Calculated properties

CH₃CH(CH₂)CH₃* → CH₃C(CH₂)CH₃* + H* on Al/Sc-terminated Al₃Sc(111) was studied in RPBE//rev-vdW-DF2, where its reaction barrier measured from the adsorbed reactant equals 0.70 eV. the reaction Ta(CH3)Cl2* → TaCl2* + CH3* on Al-terminated Al3Ta(110) was studied in RPBE//rev-vdW-DF2, where its reaction barrier measured from the adsorbed reactant equals 0.47 eV. Within rev-vdW-DF2, SiFI₂(ads) → SiI₂(ads) + F(ads) on Si-terminated RhSi(011) (MnP type, axes b < a < c) (remark: this method missed its lab check; a lower path, on which other bonds change too, may exist) is found to have a reaction barrier measured from the adsorbed reactant of 0.55 eV. Within RPBE//rev-vdW-DF2, the elementary step *AlH(N(CH₃)₂) → *AlH + *N(CH₃)₂ on the (110) surface of molybdenum (remark: a bond is so stretched that an adsorbate may be little more than its pieces; the barrier may be far too high, as the path may not begin at the reactant's lowest pose) is found to have a reaction barrier measured from the adsorbed reactant of 0.56 eV. the reaction SiBr* → Br* + Si* on Si-terminated HfSi(210) (axes b < c < a) was studied in RPBE//rev-vdW-DF2, where its reaction barrier measured from the adsorbed reactant equals 0.14 eV. Within optB88-vdW//rev-vdW-DF2, the carbon-depositing step CHC* → CH* + C* on silicon-terminated CoSi₂(111) (remark: the same calculation in rev-vdW-DF2 missed its lab check) is found to have a reaction barrier measured from the adsorbed reactant of 1.94 eV. Within rev-vdW-DF2, the reaction NbCp(CO)3* → NbCp(CO)2* + CO* on Si-terminated NbSi2(10-12) (remark: this method missed its lab check; the surface itself rearranges; the barrier may be too low, as DFT didn't follow the whole path; the barrier may be far too high, as the path may not begin at the reactant's lowest pose; an earlier saddle may be higher) is found to have a reaction barrier measured from the adsorbed reactant of 0.45 eV. the reaction Ta((CH3)3CN)(N(CH3)2)(NH2)* → Ta((CH3)3CN)(N(CH3)2)* + NH2* on N-terminated ε-TaN(10-11) was studied in RPBE//rev-vdW-DF2, where its reaction barrier measured from the adsorbed reactant equals 0.80 eV. Within r2SCAN+rVV10//rev-vdW-DF2, the dissociation of adsorbed CHCOH into adsorbed CCOH and H on Ru(101̄5) (remark: the same calculation in rev-vdW-DF2 missed its lab check) is found to have a reaction barrier measured from the adsorbed reactant of 0.19 eV and a transition-state energy relative to the gas-phase reactant of -3.98 eV. the dissociation of adsorbed OBO into adsorbed BO and O on Ir(211) was studied in RPBE//rev-vdW-DF2 (remark: the barrier may be too low, as DFT didn't follow the whole path), where its reaction barrier measured from the adsorbed reactant equals 1.33 eV. Within optB88-vdW//rev-vdW-DF2, the reaction Rh(C2H4)(acac)* → Rh(acac)* + C2H4* on Rh(211) (acac: acetylacetonate) (remark: the same calculation in rev-vdW-DF2 missed its lab check) is found to have a reaction barrier measured from the adsorbed reactant of 0.42 eV. Within RPBE//rev-vdW-DF2, the Ti(CH₃)F₃* → TiF₃* + CH₃* reaction on aluminum-terminated γ-TiAl(110) is found to have a reaction barrier measured from the adsorbed reactant of 0.96 eV.